crystal  space group  case  theory  remark  result
ZrNbO4F  P2221  -  DD-r2SCANH with spin-orbit coupling  -  theoretical bandgap energy 5.65 eV
yttrium nickelate (YNiO3)  Pnma  -  r²SCAN  -  compression modulus 198 GPa
Ca5(AsO4)3Cl  P63  -  an estimate of Ce³⁺'s light (r2SCAN+U ΔSCF and a learned potential's force constants, scaled to measurement)  -  est. Ce(III) 5d-to-4f transition energy in emission 3.36 eV
BiNiO4  I41md  -  r2SCAN+U+rVV10  -  heat of formation -0.92 eV/atom
Rh6AuIn5(010) surface  Cmmm  -  r²SCAN  -  electron work function 4.65 eV
Sc2HfO5  Cmcm  -  r²SCAN  -  magnetic moment 0.00 μB per atom
FeCo2Ge2(001) surface  Pmma  -  r²SCAN  -  adsorption energy of H2O calculated with the r²SCAN functional -0.55 eV; adsorption energy of NH3 calculated with the r²SCAN functional -0.82 eV; E_ads(H2O) − E_ads(NH3) (r2SCAN) 0.271 eV
W7Mo  Im-3m  interstitial neon atom  r²SCAN  -  single-atom neon binding energy in the host -11.05 eV; volume change on inserting one Ne atom 15.1 Å^3; net cell magnetic moment change ΔM for one added Ne atom 0.00 μB
Zr3TaO  Pm-3m  -  r²SCAN  -  heat of formation -1.11 eV/atom
Ti2ZnN  Cmcm  neutral N vacancy, N-rich  r²SCAN  -  energy of formation 4.46 eV
Pb3Bi2Te6  R-3m  -  r2SCAN+rVV10  -  theoretical density 7.89 g/cm3; energy relative to competing phases 4 meV atom⁻¹; energy of cohesion 3.06 eV/atom
CBrF3  Cmc21  -  r2SCAN+rVV10  -  heat of formation -1.44 eV/atom
SrP  P-62m  -  an optimally tuned hybrid with spin-orbit coupling  -  theoretical bandgap energy 1.45 eV
InWO4(100) surface  P-1  -  r²SCAN  -  ionisation energy 5.15 eV
BaSrIr  P21/m  -  r2SCAN+rVV10  the magnetic order is undecided  magnetic moment 0.11 μB per atom
Ca4AuZn3  P4/mmm  -  r²SCAN  -  magnetic moment 0.00 μB per atom